{"formula": "CrTiF6", "sg": "I4/mmm, No. 139", "xc": "r²SCAN+U", "magnetic moment [Bohr magnetons per atom]": 0.00}
{"formula": "Zr3GaO", "sg": "Cmcm, No. 63", "xc": "r²SCAN", "elongation ratio of the Wulff shape": 1.11, "equilibrium crystal shape (ECS) flatness": 1.071, "largest {hkl} Wulff area fraction [%]": 33, "average surface energy γ_avg of the Wulff particle [J/m²]": 1.75, "energy of formation of a 5 nm nanocrystal [eV atom⁻¹]": -1.267, "Wulff crystal sphericity": 0.94}
{"formula": "Ag2AlBS4", "sg": "I-4, No. 82", "xc": "r²SCAN", "E_f [eV atom⁻¹]": -0.61}
{"formula": "Zr2Zn3Al", "sg": "Pmm2, No. 25", "xc": "r²SCAN+rVV10", "mass density [g/cm3]": 6.58, "energy above the convex hull of competing phases [meV/atom]": 15, "atomisation energy per atom [eV atom⁻¹]": 3.89, "DOS(EF) [per eV per atom]": 0.46}
{"formula": "ordered HoGe0.25Si0.75", "sg": "Pmm2, No. 25", "xc": "r²SCAN", "mass density [g/cm3]": 7.92, "energy above the convex hull of competing phases [meV/atom]": 6, "DOS(EF) [per eV per atom]": 0.44}
{"formula": "Zr4Cu2In5", "sg": "C2/m, No. 12", "xc": "r²SCAN", "E_f [eV atom⁻¹]": -0.28}
{"formula": "MgHg2Se3", "sg": "Imm2, No. 44", "xc": "r²SCAN+rVV10", "magnetic moment [Bohr magnetons per atom]": 0.00}
{"formula": "Zr6Ti12O", "sg": "R-3m, No. 166", "xc": "r²SCAN", "V/N [Å^3/atom]": 18.5}